Calculated properties

Cu4TiS4 in I-42m, element: Cu by harmonic phonons in HSE06 (as a correction to r2SCAN's) -> one-dimensional root-mean-square displacement of copper at 0 K (HSE06) 0.0523 Å, one-dimensional root-mean-square displacement of copper at 298 K (HSE06) 0.120 Å
cuprite copper(I) oxide, element: Cu by harmonic phonons in HSE06 (as a correction to r2SCAN's) -> one-dimensional root-mean-square displacement of copper at 0 K (HSE06) 0.052 Å, one-dimensional root-mean-square displacement of copper at 298 K (HSE06) 0.132 Å